Calculated properties

At the r2SCAN level, YScIr$_{2}$(001) in P4/mmm, No. 123 (outermost layer half a layer of Y, subsurface Ir) shows a Δz of surface Y (positive away from the slab center) of -0.28 angstrom.